Simulation summary

When gaseous CoCl2(tmeda) (tmeda: tetramethylethylenediamine) is calculated with PBE0-D3(BJ), the Co-L bond length (L bound through Cl) is 2.201 Å, the Co-L bond length (L bound through N) is 2.127 Å, the IAO atomic charge at the Co center is 1.18 e and the Q_Bader of the central Co is 1.18 e.